With HISS, we obtain for interstitial O in wurtzite AlN (P63mc) (net spin 1 μB at charge -1 and 0 μB at charge -2, in a metastable form at charge -2) (remark: one charge is never the lowest (negative U); one vibration describes it poorly; such values missed their lab check) a S (q = -1, from the q = -2 geometry) of 36, an energy of the effective phonon mode at charge -1, 1D configuration coordinate for the -1/-2 transition of 44 meV, a S (q = -2, from the q = -1 geometry) of 39, an energy of the effective phonon mode at charge -2, 1D configuration coordinate for the -1/-2 transition of 47 meV, an emission linewidth at 0 K for electron capture by the -1 charge state of 0.67 eV and a 0 K emission peak width (FWHM) for capture of a VBM hole by the -2 charge state of 0.52 eV.